Simulation summary

When Ni₃GeSi₂ (P2₁/m, No. 11) is calculated with DFT-PBEsol, the formation energy is -0.44 eV atom⁻¹.

When a (110)-oriented film of MgScGa (t ≈ 9 Å, outermost Sc atoms replaced with La) is calculated with BEEF-vdW (remark: doubtful), the work function φ is 3.24 eV.

We ran DFT-r2SCAN on the (10-10) surface of Hf2V3Fe (P63/mmc) (4.4 Å film) and found that its DOS within ~0.2 eV of EF is 1.179 states/eV per atom.

We ran DFT-HSE06 on the (1 0 0) facet of In₅As₄Sb (Imm2, No. 44) (6.6 Å thick film) and found that its ionization potential is 5.21 eV.

When a (10-10) film of FePt2 (about 13 Å thick, with Mn for the outermost Fe) is calculated with DFT-PBEsol, the ⟨dNN⟩ is 2.599 Å, the z_max − z_min of the atomic positions is 10.88 Å and the shortest interatomic distance between a substituted site and the remainder of the film is 2.600 Å.

We ran r²SCAN+D3(BJ) on ZrTe2S (P21/m) and found that its crystal density is 6.098 g/cc, its ⟨dNN⟩ is 2.713 Å, its lattice parameter a is 5.445 Å, its unit cell dimension b is 3.830 Å, its length of lattice vector c is 10.08 Å and its cell angle beta (conventional cell) is 101.3 degrees.

We ran DFT-r2SCAN on the (100) surface of NbNiSi2 (P4/nmm) (7.1 Å film) and found that its work function φ is 4.67 eV.

We ran DFT-HSE06 on Y₄BSe₃ (Cmmm, No. 65) and found that its computed band-gap energy is 0.00 eV.